Task: estimate the PBE result for F6KNb (Fm-3m).
Answer: ΔH_f -3.19 eV/atom

Task: estimate the r²SCAN result for NaMgAs (P4/nmm).
Answer: ΔH_f -0.79 eV/atom

Task: estimate the r²SCAN result for Fe3MnZr2 (Pmna).
Answer: ΔH_f -0.18 eV/atom

Q: What does r2SCAN+rVV10 give for F2Pb (P-62m)?
A: The ΔH_f is -2.58 eV/atom.
In experiments on F2Pb (phase not stated), the formation enthalpy is -664 kJ/mol (298 K).

Task: estimate the r²SCAN result for Os2PaYb (Fm-3m).
Answer: ΔH_f -0.19 eV/atom

Q: What does r2SCAN+rVV10 give for AsLiNa2 (P63/mmc)?
A: The ΔH_f is -0.64 eV/atom.

Task: estimate the PBEsol result for C7Os2W8 (R-3m).
Answer: ΔH_f -0.14 eV/atom

Task: estimate the PBE result for TlOCN (Ima2).
Answer: ΔH_f -0.48 eV/atom